Computed values

wurtzite aluminium nitride in P6₃mc, substitutional K on the Al site (K_Al), charge -1, spin 1/2, about Cs symmetry, nucleus: K with 5 N at 2.29 to 3.10 Å, part of the defect, 2.29 Å from the atom with the most spin
functional: DD-PBE0 on HSE06 geometries
eQV_zz/h for the potassium-39 nucleus: 5.41 MHz
net spin within the atom's Voronoi cell: 0.049 electrons